cubic Sc2O3 in Ia-3, Mg_{Sc}–F_{O} center, charge 0, on the Sc site with 6 O at 2.12 Å, atom: Sc with 5 O at 2.05 to 2.15 Å and 1 F at 2.17 Å, 2.2 Å from the defect by HSE06 ΔSCF on r²SCAN geometries (remark: such values missed their lab check, which had only other elements) => core-level Sc 2p binding-energy shift (relative to the same site in the perfect crystal) 0.24 eV, core-level Sc 2p binding-energy shift (relative to the mean over Sc's sites in the perfect crystal) 0.21 eV